Calculated properties

At the HISS level, rhombohedral Ni2SnPbO6 (space group R3, no. 146) shows a S-wave velocity of the polycrystalline material of 3.193 km/s and a Debye temperature from elastic constants of 474.1 K.
At the PET-MAD-S 1.6+D3(BJ) (machine-learned potential) level, orthorhombic Sn2GeSiO8 (space group Cmmm, no. 65) shows a lowest Γ-point phonon frequency excluding acoustic modes (imaginary reported as negative) of 132.7 cm^-1, an average κL at room temperature of 27.78 W/(m K) and a directionally averaged lattice thermal conductivity at room temperature without isotope scattering of 28.94 W/(m K).